Calculations on Rb₄LiAg₃F₁₂ (#229) with r2SCAN shifted to the HSE06 gap yield an efficiency of an ideal solar cell 0.5 μm thick by direct absorption of 27.8 %.